amorphous In-Ga-Zn oxide (In:Ga:Zn = 2:1:1), O atom (bonded to 1 In, 1 Ga and 1 Zn; to 1 In, 1 Ga and 2 Zn without the defect; 1.82 Å from the defect) at an O vacancy (charge +2; the missing O was bonded to 2 In and 2 Zn; nearest metals Zn at 2.2 Å, Zn at 2.4 Å, In at 2.5 Å, In at 2.7 Å and Ga at 2.9 Å) / DFT (r2SCAN) (remark: not checked against measurements; a learned potential made the glass; includes a lasting rearrangement of the glass; without the cell's charged background, about 0.2 eV higher per unit of positive charge; with the core hole its sign may differ) / initial-state O 1s binding-energy shift (relative to its element's mean in the defect-free film): -0.03 eV / initial-state O 1s binding-energy shift (relative to the same atom without the defect): 0.17 eV
supported Mo_2 cluster on SiC(0001) (4H polytype, one terminal H on every top Si site), lowest form found, including any reaction with the surface / r²SCAN+rVV10 (remark: this method missed its lab check; it reacts with the surface, and a lower structure may well be missing) / binding energy per atom against isolated adatoms (positive if bound): 1.35 eV / energy per atom relative to the bulk metal: 3.34 eV / binding energy per atom against free atoms (positive if bound): 2.64 eV
SiCl3CH3 adsorbed on Si-terminated C49-TiSi2(021) (axes a < c < b) / detailed balance with unit sticking on optB88-vdW//rev-vdW-DF2 (remark: the same calculation in rev-vdW-DF2 missed its lab check on binding energies) / log10 of the desorption rate constant in s⁻¹ (200 °C): 11.4 / log10 of the desorption rate constant in s⁻¹ (300 °C): 12.1 / log10 of the desorption rate constant in s⁻¹ (400 °C): 12.6
hydroxylated α-Al2O3(0001) surface with 15.3 bridging OH groups per nm², Cl atom (bonded to Ti; accepting an H bond from O; one of 4 alike) of intact adsorbed TiCl4, coverage 0.73 per nm² / PBEsol ΔSCF on r²SCAN+rVV10 geometries (remark: not checked against measurements) / core-level Cl 2p3/2 binding-energy shift (relative to Cl bonded to Ti in gaseous TiCl4): -4.10 eV
gas-phase dissociation SnMe2Et → SnMeEt + CH3 / ωB97M-V//ωB97X-D3(BJ) (remark: not checked against measurements) / bond dissociation energy at 0 K: 1.68 eV
ZB gallium arsenide, Be at the Ga position, charge -1, Td symmetry, atom: the defect's Be, with 4 As as neighbours / DFT (r2SCAN) / single-atom (Einstein) wavenumber (stiffest axis, with all other atoms held): 453 cm-1 / single-atom (Einstein) wavenumber (middle axis, with all other atoms held): 453 cm-1 / single-atom (Einstein) wavenumber (softest axis, with all other atoms held): 453 cm-1
clean wz-ZnO(10-10) surface, C atom (in C9H24HfN3; bonded to 3 H and N; one of 3 alike) of the adsorbed product of the step Hf(NEtMe)4 → Hf(NEtMe)3* + NEtMe*, coverage 0.75 per nm² / HSE06 ΔSCF on r²SCAN+rVV10 geometries (remark: not checked against measurements; the product may have lower forms) / core-level C 1s binding-energy shift (relative to C bonded to 3 H and N in gaseous Hf(NEtMe)4): 0.06 eV
gas-phase reaction HfCl3Br → HfCl2Br + Cl / PBE0-D3(BJ) (remark: not checked against measurements) / bond dissociation enthalpy at 298 K: 499.3 kJ/mol / reaction entropy at 298 K and 1 bar: 142 J/(mol K)